DFT results

| formula | space group | method | result |
|---|---|---|---|
| orthorhombic MnCoSi | - | r2SCAN | bulk modulus 168 GPa |
| triclinic Si5As6O25 | P-1 | r2SCAN | volume 13.3 Å³ per atom |
| Na2BiSbSe4 | P2/m | r2SCAN+rVV10 | theoretical band gap 1.08 eV |
| tetragonal BaMn4FeGe2Sb | P4/mmm | r2SCAN | density 6.30 g/cm³; energy above competing phases 73 meV/atom; cohesive energy 3.67 eV/atom; states at Fermi level 0.20 per eV per atom |